{"compound": "ruthenium at the [11̄0] tilt Σ11 (332) symmetric coincidence-site-lattice grain boundary in FCC Cu", "system": "solute coverage of one atom per 1.20 nm²", "method": "r2SCAN", "remark": "this method missed its lab check", "segregation energy at the preferred site with respect to the substitutional position in bulk Cu (negative = exothermic) [eV]": -0.06}